Simulation summary

Ba₂CuZn (space group R3m, #160) / rVV10 / ΔHf: -0.17 eV atom⁻¹
TaCu₂ (space group I4/mmm, #139) / HSE06 (remark: doubtful: it includes the strain energy of another functional's geometry) / ΔHf: 0.17 eV atom⁻¹